Relaxed structures from a DFT study of a free-standing (101) film of 8 cation layers cut from tetragonal (P42/nmc) ZrO2; indexed on a 3.6 × 3.6 × 5.2 Å cell, with 4 × (O replaced by 2 F) on each face per 45 Å² cell

They can include metastable forms, forms that only their symmetry keeps from distorting, and reference structures, such as a clean host or a free molecule. Many lattices were held, and may come from another functional. Learned potentials proposed many of the starting structures, and made any amorphous part.

A film (16 F, 56 O and 32 Zr atoms), relaxed in r2SCAN+rVV10:
104
Lattice="7.1895 0 0 3.5947 6.3247 0 0 0 38.9" pbc="T T F"
F 5.018 0.982 6.98
F 2.811 2.616 7.092
F 6.413 6.103 7.222
F 8.7 4.649 7.349
F 7.301 2.215 7.563
F 3.892 5.979 7.78
Zr 1.838 1.218 8.316
O 5.331 3.631 8.382
Zr 3.322 4.148 8.563
Zr 5.485 1.517 8.728
Zr 7.099 4.679 8.703
O 3.561 2.001 9.31
F 8.698 3.214 9.275
O 8.812 5.86 9.483
O 5.849 6.06 9.617
F 7.371 1.246 9.73
O 3.608 4.382 10.569
O 7.017 4.204 10.715
O 5.446 1.689 11.068
O 1.895 1.565 11.5
Zr 9.076 5.683 11.562
Zr 3.665 2.533 11.688
Zr 5.507 5.696 11.671
Zr 7.293 2.438 11.785
O 3.74 0.079 12.297
O 7.195 0.126 12.29
O 9.01 3.867 12.532
O 5.302 3.828 12.596
O 3.605 2.328 13.752
O 7.198 2.351 13.78
O 5.451 5.965 14.045
O 9.047 5.916 14.179
Zr 9.04 3.67 14.643
Zr 7.249 0.444 14.686
Zr 3.657 0.465 14.666
Zr 5.425 3.64 14.652
O 7.218 4.476 15.249
O 3.654 4.489 15.253
O 1.815 1.784 15.55
O 5.414 1.78 15.558
O 3.621 0.311 16.731
O 7.23 0.307 16.739
O 9.032 3.926 17.02
O 5.428 3.912 17.053
Zr 1.831 1.609 17.608
Zr 5.428 1.617 17.624
Zr 3.635 4.76 17.648
Zr 7.23 4.761 17.623
O 3.623 2.457 18.218
O 7.23 2.462 18.204
O 5.427 6.063 18.521
O 9.025 6.063 18.517
O 3.636 4.6 19.708
O 7.241 4.595 19.69
O 1.817 1.877 20.012
O 5.435 1.891 19.996
Zr 3.624 2.712 20.596
Zr 7.223 2.739 20.61
Zr 5.418 5.913 20.582
Zr 9 5.89 20.578
O 3.622 0.428 21.138
O 7.202 0.415 21.203
O 5.464 4.041 21.486
O 9.024 4.023 21.493
O 3.697 2.534 22.637
O 7.253 2.569 22.696
O 5.433 6.217 22.957
O 8.965 6.17 22.97
Zr 7.185 0.655 23.518
Zr 5.383 3.866 23.532
Zr 3.6 0.714 23.627
Zr 8.966 3.906 23.564
O 3.604 4.73 24.008
O 7.162 4.731 24.197
O 5.42 1.965 24.453
O 1.989 2.075 24.494
O 7.432 0.452 25.551
O 3.662 0.531 25.757
O 5.291 4.161 25.939
O 9.03 4.354 25.927
Zr 1.753 1.793 26.515
Zr 5.317 1.909 26.478
O 7.186 2.744 26.633
Zr 7.135 4.884 26.575
Zr 3.575 5.073 26.643
O 3.514 2.766 27.241
O 5.399 6.226 27.538
O 5.773 0.219 27.556
F 5.524 2.838 28.571
O 7.618 4.619 28.612
O 1.53 2.193 28.772
O 3.64 4.861 28.905
F 3.757 0.822 28.999
Zr 3.421 2.859 29.436
Zr 1.541 0.171 29.533
Zr 9.015 5.886 29.546
O 6.945 0.922 30.067
Zr 7.075 3.038 30.062
F 5.912 4.882 30.509
F 9.207 3.972 30.574
F 4.87 2.638 30.813
F 2.422 1.451 30.911
F 8.212 6.209 31.247
F 7.296 3.037 31.92
